When the (10-10) facet of hexagonal HfN in P6₃/mmc (film thickness 10.8 Å) is calculated with r2SCAN, the mean nearest-neighbor separation is 2.216 angstrom, the geometric slab thickness excluding atomic radii is 9.513 angstrom and the smallest interatomic separation is 2.171 angstrom.

When the (11-20) facet of trigonal AlNbCN in P3m1 (film thickness 8.1 Å) is calculated with r2SCAN, the mean nearest-neighbor separation is 1.930 angstrom, the geometric slab thickness excluding atomic radii is 6.685 angstrom and the smallest interatomic separation is 1.825 angstrom.

We ran PBEsol on a thin (10-10)-oriented layer of Hf₆AgSb₂ (about 13 Å thick, orientation given in the ordered crystal's axes, with scandium in place of the outermost hafnium) and found that its mean nearest-neighbor separation is 2.819 angstrom, its out-of-plane distance between the outermost atoms is 11.66 angstrom and its nearest-neighbor distance between a substituted site and the rest of the film is 2.934 angstrom.

When the (101) surface of Rb4SSe in P4/mmm (9.0 Å film) is calculated with HSE06, the mean nearest-neighbor separation is 3.394 angstrom, the geometric slab thickness excluding atomic radii is 6.875 angstrom and the smallest interatomic separation is 3.362 angstrom.

We ran HSE06 on the (010) facet of monoclinic ordered PbSe₀.₅Te₀.₅ in C2/m (film thickness 17.8 Å) and found that its mean nearest-neighbor separation is 2.946 angstrom, its geometric slab thickness excluding atomic radii is 16.35 angstrom and its smallest interatomic separation is 2.865 angstrom.

When the (110) facet of NiAs-type IrSn (film thickness 10.4 Å) is calculated with r2SCAN, the mean nearest-neighbor separation is 2.649 angstrom, the geometric slab thickness excluding atomic radii is 8.579 angstrom and the smallest interatomic separation is 2.615 angstrom.

When a (110) film of TiTaWAl (about 12 Å thick, with Ag for the outermost Al) is calculated with PBEsol, the mean nearest-neighbor separation is 2.683 angstrom, the out-of-plane distance between the outermost atoms is 9.345 angstrom and the nearest-neighbor distance between a substituted site and the rest of the film is 2.789 angstrom.

We ran PBEsol on the (100) facet of tetragonal FeRhNi₂ in I4/mmm (film thickness 8.9 Å) and found that its mean nearest-neighbor separation is 2.473 angstrom, its geometric slab thickness excluding atomic radii is 7.111 angstrom and its smallest interatomic separation is 2.444 angstrom.

When a thin (010)-oriented layer of Sr₂Ag₂Ge (about 12 Å thick, orientation given in the ordered crystal's axes, with gold in place of the outermost silver) is calculated with PBEsol, the mean nearest-neighbor separation is 2.863 angstrom, the out-of-plane distance between the outermost atoms is 10.66 angstrom and the nearest-neighbor distance between a substituted site and the rest of the film is 2.605 angstrom.

We ran r2SCAN on the (11-20) facet of rhombohedral TiW₆ in R-3 (film thickness 17.6 Å) and found that its mean nearest-neighbor separation is 2.664 angstrom, its geometric slab thickness excluding atomic radii is 16.54 angstrom and its smallest interatomic separation is 2.534 angstrom.

When the (010) facet of orthorhombic CsK₂Br₃ in Immm (film thickness 10.3 Å) is calculated with HSE06, the mean nearest-neighbor separation is 3.384 angstrom, the geometric slab thickness excluding atomic radii is 7.146 angstrom and the smallest interatomic separation is 3.330 angstrom.

When a thin (100)-oriented layer of Ag₅Al₃ (film thickness ca. 9 Å, Miller indices {103} in the underlying tetragonal lattice, Cu substitution at the outermost Ag positions) is calculated with PBEsol, the mean nearest-neighbor separation is 2.603 angstrom, the out-of-plane distance between the outermost atoms is 7.903 angstrom and the nearest-neighbor distance between a substituted site and the rest of the film is 2.455 angstrom.

When the (100) facet of tetragonal La₅SiTe₄ in I4/m (film thickness 10.0 Å) is calculated with r2SCAN, the mean nearest-neighbor separation is 3.065 angstrom, the geometric slab thickness excluding atomic radii is 9.494 angstrom and the smallest interatomic separation is 2.971 angstrom.

We ran HSE06 on the (11-20) facet of rhombohedral SrCaNCl in R3m (film thickness 3.7 Å) and found that its mean nearest-neighbor separation is 2.402 angstrom, its geometric slab thickness excluding atomic radii is 2.240 angstrom and its smallest interatomic separation is 2.197 angstrom.

We ran HSE06 on the (010) facet of orthorhombic In₂Al₃P₃As₂ in Imm2 (film thickness 8.1 Å) and found that its mean nearest-neighbor separation is 2.417 angstrom, its geometric slab thickness excluding atomic radii is 6.680 angstrom and its smallest interatomic separation is 2.338 angstrom.

When the (010) surface of In4GaPAs4 in Cm (6.3 Å film) is calculated with HSE06, the mean nearest-neighbor separation is 2.528 angstrom, the geometric slab thickness excluding atomic radii is 4.834 angstrom and the smallest interatomic separation is 2.331 angstrom.

We ran PBEsol on the (100) surface of SrMnRhGe2 in I-4m2 (8.2 Å film) and found that its mean nearest-neighbor separation is 2.563 angstrom, its geometric slab thickness excluding atomic radii is 6.501 angstrom and its smallest interatomic separation is 2.403 angstrom.

When a thin (010)-oriented layer of NiYb (~10 Å thick, outermost Ni replaced by Pt) is calculated with PBEsol, the mean nearest-neighbor separation is 2.627 angstrom, the out-of-plane distance between the outermost atoms is 8.063 angstrom and the nearest-neighbor distance between a substituted site and the rest of the film is 2.467 angstrom.

When the (010) facet of orthorhombic Pd₃NiZn₂ in Cmmm (film thickness 12.7 Å) is calculated with PBEsol, the mean nearest-neighbor separation is 2.551 angstrom, the geometric slab thickness excluding atomic radii is 10.79 angstrom and the smallest interatomic separation is 2.539 angstrom.

We ran r2SCAN on the (10-10) facet of rhombohedral BaPt₃ in R-3m (film thickness 6.6 Å) and found that its mean nearest-neighbor separation is 2.671 angstrom, its geometric slab thickness excluding atomic radii is 5.194 angstrom and its smallest interatomic separation is 2.541 angstrom.

When the (110) facet of cubic CrMn₂Ni in Fm-3m (film thickness 8.0 Å) is calculated with PBEsol (remark: doubtful), the mean nearest-neighbor separation is 2.407 angstrom, the geometric slab thickness excluding atomic radii is 6.343 angstrom and the smallest interatomic separation is 2.356 angstrom.

When the (100) facet of β-MoGe₂ (film thickness 8.2 Å) is calculated with r2SCAN, the mean nearest-neighbor separation is 2.632 angstrom, the geometric slab thickness excluding atomic radii is 6.665 angstrom and the smallest interatomic separation is 2.559 angstrom.

When the (110) facet of tetragonal Nb₂FePd in P4/mmm (film thickness 6.0 Å) is calculated with r2SCAN, the mean nearest-neighbor separation is 2.580 angstrom, the geometric slab thickness excluding atomic radii is 3.988 angstrom and the smallest interatomic separation is 2.496 angstrom.

We ran r2SCAN on the (010) facet of orthorhombic HfMoN₂ in Pnma (film thickness 7.5 Å) and found that its mean nearest-neighbor separation is 2.070 angstrom, its geometric slab thickness excluding atomic radii is 6.042 angstrom and its smallest interatomic separation is 1.974 angstrom.